First-principles data

HISS run on Ga3≡N• dangling bond near the Al₂O₃/GaN(0001) interface, 1.2 Å inside GaN from interface 2, Al₂O₃/GaN on the (0001̄) N face (remark: one site in one model; the same calculation in HSE06 failed its lab check on Si and SiC) finished: transition level above valence band of GaN (0/-1) = 1.72 eV
TASK run on interstitial H near the interface of SiO₂ on the polar faces of GaN, 4.8 Å inside GaN from interface 2, where its N face (0001̄) meets SiO₂, charge +1 geometry bonded to 1 N, charge -1 geometry bonded to 3 Ga (remark: one site in one model; the same calculation in HSE06 missed its lab check) finished: transition level above valence band of GaN (+1/-1) = 2.40 eV
TASK run on an N vacancy near the interface of Si3N4 on the polar faces of GaN, 6.0 Å into the GaN from interface 2, the N face, (000-1), of GaN against Si3N4, at a site bonded to 4 Ga (remark: one site in one model; one charge is only metastable; the same calculation in HSE06 missed its lab check) finished: transition level above valence band of GaN (+3/+2) = -0.14 eV, transition level above valence band of GaN (+3/+1) = -0.20 eV, transition level above valence band of GaN (+2/+1) = -0.25 eV
r2SCAN run on near-interface H_i at the GaN(0001)/pseudomorphic Al₀.₂₅Ga₀.₇₅N interface, 2.5 Å inside GaN from interface 2, where its N face (0001̄) meets Al₀.₂₅Ga₀.₇₅N, charge +1 geometry bonded to 1 N, charge -1 geometry bonded to 3 Ga (remark: one site in one model; one charge is only metastable; the same calculation in HSE06 missed its lab check) finished: transition level above valence band of GaN (+1/0) = 3.02 eV